DFT results

Task: estimate the r2SCAN molecular dynamics result for the recoil ejection of SiF2 from the surface of HF-modified Si(100) (5.1 HF nm⁻² added to the bare p(2×2) buckled-dimer surface) (kick along the outward normal to the group SiF2 as a whole, which has 2 Si-Si bonds to the surface and whose Si lies 1.37 Å below the highest atom, 1.18 nm² cell at 0 K, one trajectory after a recoil of 5.607 eV).
Answer: Δr_max of the slab atoms as the ejected SiF2 comes clear 1.01 angstrom